Simulation summary

Q: What does HISS give for a Ge dangling bond back-bonded to three Ge atoms near the GeO2/Ge(111) interface (located in Ge, interface 2 at a distance of 0.8 Å) (remark: one site in one model; the same calculation in HSE06 failed its lab check on Si and SiC)?
A: The transition level above valence band of Ge (0/-1) is 0.45 eV.